First-principles data

1. LiTiRh2 in Fm-3m: PET-OMAD-S (machine-learned potential) average volume per atom 13.0 Å3/atom
2. wurtzite BeTe in P6_3mc, +1.5% biaxial strain in the (0001) plane, other dimensions held: GW (G₀W₀@PBEsol) calculated electronic band gap 3.04 eV; vs experiment: unstrained BeTe (F-43m): band gap 2.8 eV (indirect)
3. PbGe in F-43m, on the lattice of SnGe: LDA (VWN) density of states within about 0.2 eV of the Fermi energy 0.133 states/eV per atom
4. TiMo2C3 in P-6m2, +1.5% biaxial strain in the (0001) plane: PBE strain along the (0001) plane normal -0.558 %